Relaxed structures from a DFT study of these cases:
- an O vacancy with added 2 F near the interface of Al2O3 on Si(001)
- an O vacancy near the interface of Al2O3 on Si(001)

They can include metastable forms and reference structures, such as a clean host or a free molecule. Learned potentials proposed many of the starting structures, and made any amorphous part.

A periodic cell (Al54F2H4O92Si104), relaxed in HSE06:
256
Lattice="10.8885 0 0 0 10.8885 0 0.0498 0.3116 31.9149" pbc="T T T"
O 1.407 4.23 0.078
O 4.006 7.093 0.131
Si 0.201 5.287 0.538
Si 5.085 5.93 0.545
Si 5.988 10.416 0.517
Si 8.355 2.576 0.561
Si 10.675 0.453 0.688
Si 2.53 3.187 0.711
Si 3.012 8.246 0.74
Si 7.72 8.764 0.669
Si 6.848 1.335 1.847
Si 1.352 6.953 1.818
Si 9.534 4.167 1.89
Si 6.78 6.978 1.856
Si 9.477 9.707 1.896
Si 1.407 1.552 1.974
Si 4.086 4.34 1.982
Si 4.288 9.676 2.011
Si 5.498 2.842 3.15
Si 2.822 0.159 3.238
Si 8.18 5.596 3.17
Si 0.015 8.32 3.178
Si 10.873 2.861 3.329
Si 2.689 5.658 3.312
Si 8.189 0.143 3.354
Si 5.523 8.273 3.382
Si 6.834 4.223 4.543
Si 4.136 1.546 4.594
Si 1.364 4.252 4.642
Si 9.537 6.966 4.561
Si 1.4 9.68 4.55
Si 9.546 1.509 4.686
Si 4.085 6.963 4.672
Si 6.864 9.649 4.705
Si 5.474 5.569 5.944
Si 0.057 0.135 5.959
Si 5.472 0.168 5.976
Si 2.754 2.883 5.96
Si 8.176 2.904 5.972
Si 10.893 5.624 5.962
Si 2.733 8.348 5.973
Si 8.229 8.292 6.01
Si 1.398 1.51 7.324
Si 6.83 1.532 7.331
Si 4.116 4.236 7.314
Si 9.545 4.257 7.328
Si 6.83 6.931 7.328
Si 1.383 6.978 7.322
Si 4.1 9.696 7.329
Si 9.592 9.678 7.33
Si 2.748 0.154 8.693
Si 8.218 0.167 8.66
Si 0.021 2.878 8.672
Si 5.465 2.891 8.677
Si 2.762 5.607 8.657
Si 8.197 5.599 8.699
Si 0.045 8.335 8.691
Si 5.469 8.32 8.671
Si 4.109 1.528 10.019
Si 6.838 4.229 10.041
Si 1.392 4.254 10.009
Si 4.121 6.949 10.043
Si 9.562 6.99 10.028
Si 6.855 9.693 10.007
Si 9.548 1.523 10.058
Si 1.388 9.686 10.063
Si 5.516 0.2 11.343
Si 10.904 0.156 11.42
Si 2.738 2.879 11.358
Si 8.164 2.871 11.426
Si 0.036 5.627 11.358
Si 5.525 5.612 11.401
Si 2.743 8.298 11.394
Si 8.212 8.351 11.385
Si 4.165 9.7 12.625
Si 1.365 1.554 12.743
Si 4.161 4.193 12.68
Si 9.529 4.306 12.696
Si 6.82 1.5 12.827
Si 1.369 6.947 12.776
Si 6.908 6.98 12.769
Si 9.533 9.694 12.802
Si 10.826 2.946 14.046
Si 2.814 5.53 13.995
Si 5.517 8.394 14.009
Si 2.794 11.016 13.959
Si 8.173 0.142 14.218
Si 5.434 2.88 14.167
Si 8.273 5.642 14.179
Si 10.86 8.297 14.157
Si 4.145 7 15.231
Si 1.423 4.211 15.347
Si 1.421 9.725 15.315
Si 4.006 1.452 15.464
Si 9.475 1.653 15.509
Si 6.82 4.302 15.474
Si 6.806 9.602 15.577
Si 9.607 6.958 15.699
Si 0.447 0.625 16.419
F 6.777 1.463 16.508
Si 2.127 2.302 16.542
Si 5.667 5.953 16.642
Si 2.699 8.221 16.558
Si 5.59 0.344 16.818
Si 0.57 5.854 16.765
Si 8.208 3.128 16.968
Si 7.952 8.103 17.022
O 1.588 7.115 17.076
F 9.35 4.207 17.351
O 6.792 6.958 17.354
O 3.617 8.812 17.741
H 4.889 5.362 17.752
H 0.202 0.288 17.85
O 2.215 2.407 18.203
O 0.666 5.131 18.239
O 8.451 8.798 18.389
O 5.643 0.514 18.465
O 7.609 2.792 18.492
Al 1.793 0.916 19.346
Al 7.195 1.131 19.312
Al 1.173 3.646 19.285
O 1.65 10.086 19.401
O 8.876 0.592 19.469
Al 3.647 8.549 19.451
O 2.592 4.675 19.715
O 0.461 2.055 19.762
O 7.893 5.575 19.802
Al 1.23 6.083 19.772
O 5.31 7.673 19.786
O 5.541 4.663 19.885
Al 8.636 9.675 19.925
O 2.263 7.563 19.991
Al 6.271 6.244 20.067
O 10.708 7.206 20.093
Al 7.276 3.758 20.186
Al 4.856 0.606 20.413
O 3.168 1.269 20.413
O 6.199 2.067 20.447
Al 0.864 8.808 20.372
O 6.963 10.356 20.438
O 4.406 9.775 20.481
Al 9.871 1.576 20.585
O 0.3 4.675 20.568
Al 9.102 6.628 20.62
Al 3.999 4.441 20.677
O 10.177 9.652 20.798
Al 5.966 8.944 20.919
O 8.813 2.954 20.961
O 8.068 8.12 21.028
O 4.21 3.149 21.844
O 6.191 6.49 21.842
O 3.468 5.559 22.041
O 10.552 0.924 22.083
Al 3.027 1.831 22.108
O 6.905 3.989 22.075
O 1.374 9.176 22.127
O 5.062 0.783 22.236
Al 10.512 4.622 22.156
O 9.084 5.698 22.158
Al 5.828 2.488 22.337
O 1.687 3.088 22.379
Al 10.653 10.015 22.542
O 6.188 9.157 22.713
Al 8.381 3.087 22.827
Al 4.731 6.492 22.796
Al 8.211 8.411 22.848
O 7.382 1.651 22.978
Al 2.273 4.634 22.985
Al 6.679 10.918 23.006
Al 7.244 5.545 23.101
O 0.812 5.639 23.063
O 9.998 8.254 23.144
O 10.131 3.234 23.203
O 4.003 7.99 23.237
O 2.143 0.834 23.253
Al 0.546 1.93 23.339
O 8.354 10.167 23.307
Al 2.43 8.754 23.422
O 7.67 7.136 23.947
O 5.518 5.562 24.047
Al 0.047 7.006 23.97
O 5.354 2.731 24.145
O 8.05 4.324 24.239
Al 4.963 9.181 24.305
O 10.825 10.648 24.289
O 3.02 4.162 24.492
O 1.486 7.83 24.601
O 5.769 10.784 24.61
O 3.182 9.746 24.729
Al 4.777 4.222 24.8
Al 9.187 10.401 24.875
Al 2.008 0.396 25.018
Al 5.025 1.358 25.168
O 0.998 2.092 25.168
O 10.287 6.12 25.347
O 3.358 1.517 25.63
Al 8.888 5.043 25.573
Al 7.396 7.651 25.635
O 5.702 8.249 25.64
O 8.585 8.977 25.737
Al 2.312 3.101 25.831
O 8.545 0.534 26.207
Al 2.004 8.434 26.226
O 7.727 6.066 26.424
O 1.424 10.209 26.469
O 4.523 4.334 26.557
O 1.853 4.852 26.645
O 5.812 1.927 26.651
O 9.871 4.195 26.797
O 3.465 7.416 26.777
Al 0.276 5.727 26.932
Al 3.412 5.686 27.104
Al 7.34 1.313 27.193
O 0.797 7.5 27.194
Al 5.199 8.089 27.427
Al 8.223 9.715 27.377
O 2.754 2.825 27.709
O 7.226 8.252 27.675
Al 4.723 2.843 27.752
Al 0.399 10.826 27.782
Al 9.657 2.955 27.984
O 9.926 9.695 27.986
O 7.947 2.621 28.156
Al 7.607 6.554 28.154
O 10.611 1.504 28.323
O 5.643 6.505 28.259
O 7.058 10.846 28.253
O 4.689 9.407 28.378
O 9.425 6.866 28.525
Al 10.636 8.105 28.497
O 0.489 5.211 28.691
O 4.413 1.331 28.847
Al 1.892 4.175 28.778
O 3.319 5.238 28.868
Al 2.686 1.518 28.967
O 5.609 3.751 29.008
O 1.782 10.921 28.964
Al 5.448 10.725 29.148
O 7.955 5.2 29.279
Al 5.005 5.377 29.441
Al 7.303 3.608 29.536
Al 9.798 5.39 29.621
O 9.87 3.488 29.671
O 1.624 2.701 29.853
O 0.554 8.572 29.894
Al 10.843 2.073 30.174
Al 1.376 9.93 30.405
O 5.704 10.878 30.862
O 0.375 0.436 31.041
O 5.523 5.582 31.049
O 7.532 3.157 31.166
O 10.264 5.991 31.173
H 8.191 8.7 31.202
H 3.37 2.867 31.535
O 2.583 9.611 31.538
O 9.778 1.998 31.894

A periodic cell (Al54F2H4O92Si104), relaxed in HSE06:
256
Lattice="10.8885 0 0 0 10.8885 0 0.0498 0.3116 31.9149" pbc="T T T"
O 1.412 4.229 0.085
O 4.009 7.093 0.136
Si 0.205 5.286 0.542
Si 5.088 5.929 0.546
Si 5.992 10.415 0.518
Si 8.358 2.577 0.562
Si 10.68 0.454 0.688
Si 2.534 3.184 0.715
Si 3.014 8.246 0.743
Si 7.725 8.762 0.672
Si 6.854 1.332 1.849
Si 1.358 6.951 1.823
Si 9.539 4.164 1.894
Si 6.785 6.975 1.858
Si 9.483 9.706 1.898
Si 1.412 1.549 1.979
Si 4.092 4.337 1.984
Si 4.293 9.674 2.014
Si 2.829 0.157 3.243
Si 5.505 2.839 3.153
Si 8.186 5.594 3.175
Si 0.021 8.318 3.182
Si 10.879 2.859 3.333
Si 2.696 5.655 3.316
Si 8.195 0.141 3.357
Si 5.528 8.27 3.384
Si 6.842 4.218 4.548
Si 4.146 1.541 4.599
Si 1.372 4.248 4.647
Si 9.545 6.962 4.564
Si 1.408 9.676 4.555
Si 9.553 1.504 4.69
Si 4.093 6.958 4.676
Si 6.871 9.644 4.708
Si 5.483 5.563 5.948
Si 0.066 0.13 5.963
Si 5.482 0.162 5.983
Si 2.763 2.879 5.964
Si 8.185 2.898 5.978
Si 0.013 5.62 5.968
Si 2.741 8.342 5.978
Si 8.237 8.288 6.013
Si 1.409 1.504 7.328
Si 6.844 1.522 7.339
Si 4.127 4.229 7.318
Si 9.556 4.251 7.334
Si 6.841 6.924 7.331
Si 1.394 6.971 7.33
Si 4.108 9.689 7.337
Si 9.602 9.672 7.333
Si 2.754 0.147 8.701
Si 8.236 0.159 8.671
Si 0.035 2.872 8.676
Si 5.475 2.881 8.68
Si 2.775 5.6 8.665
Si 8.207 5.594 8.704
Si 0.055 8.329 8.696
Si 5.481 8.312 8.674
Si 4.12 1.519 10.026
Si 1.407 4.244 10.016
Si 6.851 4.216 10.042
Si 4.135 6.943 10.05
Si 9.574 6.985 10.035
Si 6.87 9.682 10.011
Si 9.573 1.514 10.07
Si 1.392 9.68 10.075
Si 5.528 0.187 11.342
Si 2.75 2.867 11.37
Si 8.185 2.863 11.425
Si 0.051 5.62 11.36
Si 5.539 5.596 11.401
Si 2.754 8.294 11.397
Si 8.225 8.343 11.397
Si 0.034 0.15 11.451
Si 4.177 9.692 12.629
Si 4.169 4.187 12.686
Si 9.551 4.293 12.697
Si 1.402 1.54 12.781
Si 6.841 1.487 12.818
Si 1.383 6.943 12.777
Si 6.926 6.954 12.768
Si 9.53 9.693 12.825
Si 2.82 5.522 14.002
Si 5.516 8.357 13.99
Si 2.863 11.021 14.009
Si 10.839 2.935 14.057
Si 5.467 2.87 14.152
Si 8.299 5.623 14.182
Si 10.882 8.299 14.155
Si 8.149 11.025 14.251
Si 4.155 6.984 15.24
Si 1.448 9.721 15.321
Si 1.445 4.194 15.356
Si 4.12 1.463 15.521
Si 9.479 1.651 15.523
Si 6.826 4.279 15.466
Si 6.767 9.549 15.577
Si 9.637 6.95 15.689
Si 0.474 0.629 16.412
Si 2.181 2.292 16.554
Si 5.684 5.933 16.642
Si 2.714 8.215 16.569
Si 0.591 5.844 16.767
Si 5.566 0.217 16.951
Si 8.24 3.166 16.976
Si 7.976 8.084 17.006
O 1.611 7.102 17.08
F 7.155 0.869 17.172
F 9.359 4.277 17.29
O 6.826 6.928 17.333
H 0.217 0.299 17.841
H 4.911 5.337 17.752
O 3.625 8.812 17.755
O 2.215 2.399 18.214
O 0.661 5.127 18.241
O 8.486 8.793 18.357
O 7.622 2.871 18.485
O 5.342 0.52 18.556
Al 7.15 1.131 19.202
Al 1.168 3.642 19.29
Al 1.762 0.904 19.35
O 1.602 10.079 19.376
O 8.844 0.628 19.488
Al 3.657 8.502 19.464
O 2.585 4.67 19.716
O 5.319 7.651 19.75
O 0.438 2.059 19.75
O 7.889 5.577 19.81
Al 1.215 6.077 19.782
O 5.529 4.658 19.888
Al 8.623 9.696 19.89
O 2.249 7.551 19.991
Al 6.266 6.228 20.072
O 10.695 7.204 20.096
Al 7.281 3.747 20.195
O 6.917 10.311 20.287
Al 4.803 0.542 20.393
O 3.119 1.226 20.443
O 6.253 2.078 20.419
Al 0.843 8.807 20.365
O 4.367 9.705 20.545
Al 9.848 1.596 20.591
O 0.295 4.671 20.571
Al 9.087 6.636 20.63
Al 3.991 4.433 20.678
O 10.152 9.655 20.788
Al 5.976 8.918 20.901
O 8.844 3.007 20.992
O 8.046 8.127 21.019
O 4.199 3.12 21.819
O 6.173 6.5 21.842
O 3.457 5.545 22.049
O 10.548 0.931 22.076
Al 2.981 1.843 22.103
O 6.891 3.992 22.081
Al 10.483 4.599 22.15
O 1.355 9.183 22.119
O 5.107 0.757 22.195
O 9.071 5.704 22.168
Al 5.829 2.469 22.297
O 1.659 3.09 22.387
Al 10.629 10.021 22.531
O 6.213 9.159 22.697
Al 8.367 3.097 22.849
Al 4.714 6.491 22.798
Al 8.182 8.425 22.842
O 7.383 1.655 22.984
Al 2.245 4.637 22.99
Al 6.672 10.926 23.016
O 0.786 5.637 23.054
Al 7.231 5.551 23.103
O 9.977 8.263 23.14
O 10.118 3.232 23.241
O 3.998 7.998 23.234
O 2.141 0.838 23.268
O 8.352 10.181 23.303
Al 0.521 1.917 23.362
Al 2.419 8.762 23.41
O 7.658 7.142 23.947
O 5.505 5.565 24.048
Al 10.916 7.009 23.957
O 5.333 2.722 24.121
O 8.031 4.333 24.25
Al 4.952 9.179 24.306
O 10.813 10.672 24.28
O 3.006 4.159 24.49
O 1.473 7.832 24.586
O 5.752 10.782 24.604
O 3.169 9.739 24.735
Al 4.767 4.214 24.785
Al 9.181 10.41 24.873
Al 2.008 0.4 25.029
Al 5.02 1.363 25.164
O 0.995 2.087 25.188
O 10.281 6.126 25.345
O 3.358 1.517 25.642
Al 8.883 5.049 25.575
Al 7.394 7.657 25.635
O 5.698 8.255 25.641
O 8.58 8.986 25.736
Al 2.31 3.101 25.835
O 8.543 0.541 26.208
Al 2 8.437 26.21
O 7.728 6.076 26.429
O 4.519 4.333 26.548
O 1.415 10.211 26.468
O 5.815 1.935 26.644
O 1.851 4.853 26.651
O 9.867 4.203 26.8
O 3.462 7.419 26.77
Al 0.274 5.733 26.927
Al 3.414 5.689 27.097
Al 7.339 1.321 27.194
O 0.794 7.505 27.186
Al 5.196 8.094 27.427
Al 8.221 9.722 27.377
O 2.756 2.831 27.711
Al 4.724 2.848 27.747
O 7.224 8.261 27.678
Al 0.397 10.833 27.782
Al 9.656 2.963 27.987
O 9.924 9.702 27.988
O 7.946 2.627 28.16
Al 7.607 6.564 28.158
O 10.61 1.51 28.327
O 5.642 6.512 28.26
O 7.056 10.854 28.254
O 4.687 9.411 28.383
O 9.422 6.878 28.535
Al 10.637 8.112 28.493
O 0.486 5.221 28.691
O 4.416 1.337 28.847
Al 1.891 4.184 28.769
O 3.319 5.244 28.864
Al 2.689 1.527 28.968
O 5.609 3.757 29.005
O 1.784 10.93 28.963
Al 5.448 10.73 29.148
O 7.955 5.208 29.283
Al 5.003 5.382 29.438
Al 7.303 3.615 29.538
Al 9.799 5.399 29.623
O 9.871 3.495 29.675
O 1.626 2.711 29.852
O 0.56 8.577 29.888
Al 10.847 2.079 30.172
Al 1.382 9.935 30.402
O 5.705 10.879 30.864
O 0.381 0.441 31.042
O 5.521 5.582 31.048
O 7.533 3.162 31.169
O 10.269 5.992 31.179
H 8.197 8.697 31.206
H 3.372 2.862 31.538
O 2.583 9.611 31.542
O 9.781 1.999 31.897
